First-principles data

1. BaMg4Ge3 (P4/mmm): PET-OMAD-S (machine-learned potential) formation enthalpy -0.4 eV per atom